Within PBE, A15 Nb₃Sn (at 3 GPa) is found to have a density of states within about 0.2 eV of the Fermi energy of 1.428 states/eV per atom. Mn2AuZn in P4/mmm (+0.75% uniaxial strain along [110]) was studied in WC (remark: not the ground state), where its density of states within about 0.2 eV of the Fermi energy equals 0.572 states/eV per atom, its average vF equals 4.694 10⁵ m/s, its spin polarization near the Fermi level equals -42.56 % and its maximum spin magnetic moment on a single atom equals 3.756 μB. orthorhombic Pb₂SbVO₆ in Amm2, No. 38 (+2% uniaxial strain along [010]) was studied in LAK (remark: doubtful: the cells may be in different spin or electronic states, so their differences needn't come from the stated change), where its density of states within about 0.2 eV of the Fermi energy equals 0.190 states/eV per atom, its spin polarization near the Fermi level equals 77.87 % and its maximum spin magnetic moment on a single atom equals 1.510 μB. CoZr3Ni2Si3 in P3m1 was studied in r2SCAN+rVV10, where its density of states within about 0.2 eV of the Fermi energy equals 0.540 states/eV per atom. Within PBEsol, Fe4Pd in Fmmm is found to have a density of states within about 0.2 eV of the Fermi energy of 0.954 states/eV per atom, a spin polarization near the Fermi level of 0.56 % and a maximum spin magnetic moment on a single atom of 2.600 μB. Within PBE, Ag2In2PF in P4mm (at 10 GPa) is found to have a density of states within about 0.2 eV of the Fermi energy of 0.271 states/eV per atom. B2 AuZn in Pm-3m (+3% shear strain between [001] and [110]) was studied in PBE, where its density of states within about 0.2 eV of the Fermi energy equals 0.242 states/eV per atom, its average vF equals 15.06 10⁵ m/s, its ΔE vs. the undeformed cell equals 2.189 meV/atom and its shear stress component equals 1.484 GPa. Within PBEsol, trigonal LiAuSn₂ in P3̄m1, No. 164 (-1.5% uniaxial strain along [0001], other dimensions held) is found to have a density of states within about 0.2 eV of the Fermi energy of 0.350 states/eV per atom, an average vF of 9.967 10⁵ m/s and an axial stress under uniaxial loading (tensile positive) of -1.045 GPa.